Q: What does AM05 give for a neutral native silicon interstitial in Ge₁₁Si (space group R3, #146) (48-atom cell, Si-rich) (remark: doubtful: it includes the strain energy of another functional's geometry)?
A: The formation energy is 3.07 eV.

Task: estimate the r2SCAN+SOC result for a neutral vacant yttrium site in YPtZnAl₂ (space group I4mm, #107) (25-atom cell, from the pure elements).
Answer: formation energy 4.16 eV

Task: estimate the PBEsol+D3(BJ) result for a neutral vacant germanium site (site 2 of 2) in germanium carbide (GeC) (space group P2/m, #10) (32-atom cell, Ge-rich) (remark: doubtful: it includes the strain energy of another functional's geometry).
Answer: formation energy 3.57 eV

Q: What does SOGGA give for a neutral As-on-Cu antisite (5-fold site) in Ba2AgCu3As4 (space group P-4m2) (30-atom cell, from the pure elements) (remark: doubtful: it includes the strain energy of another functional's geometry)?
A: The formation energy is 0.51 eV.

Q: What does AM05 give for neutral interstitial hydrogen in Ba₃Sc₂WO₉ (space group P3̄m1, #164) (30-atom cell, from the pure elements) (remark: doubtful: it includes the strain energy of another functional's geometry)?
A: The formation energy is 1.07 eV.

Q: What does PET-OMAD-S (machine-learned potential) give for a neutral native cesium interstitial in Cs₂PdSeTe (space group Imm2, #44) (35-atom cell, from the pure elements)?
A: The formation energy is 0.81 eV.

Task: estimate the GGA-PBEsol result for a neutral O vacancy in LiO (space group P42/mnm) (32-atom cell, Li-rich).
Answer: formation energy -2.13 eV

Q: What does HSE06 hybrid DFT give for a neutral Pd-on-In antisite in MnPd6In (space group P4/mmm) (32-atom cell, from the pure elements) (remark: doubtful: it includes the strain energy of another functional's geometry)?
A: The formation energy is 1.95 eV.

Q: What does r2SCAN meta-GGA give for a neutral niobium-on-vanadium antisite (next to 1 V) in Nb₃V₄Sn₂ (space group P3̄m1, #164) (36-atom cell, from the pure elements) (remark: doubtful: the cells may be in different spin or electronic states, so their differences needn't come from the stated change)?
A: The formation energy is -1.78 eV.

Q: What does PET-OMat-S (machine-learned potential) give for a neutral vacant gallium site (site 6 of 6) in Ga₆AlAs₄Sb₃ (space group Cm, #8) (42-atom cell, from the pure elements)?
A: The formation energy is 2.42 eV.

Q: What does r2SCAN meta-GGA give for a neutral vacant potassium site in K₂AgCuF₆ (space group I4/mmm, #139) (30-atom cell, from the pure elements)?
A: The formation energy is 4.97 eV.

Q: What does WC give for a neutral vacant germanium site (site 4 of 14) in ordered Sn₀.₀₆₂₅Ge₀.₈₇₅Si₀.₀₆₂₅ (space group R3m, #160) (48-atom cell, from the pure elements) (remark: doubtful: it includes the strain energy of another functional's geometry)?
A: The formation energy is 1.81 eV.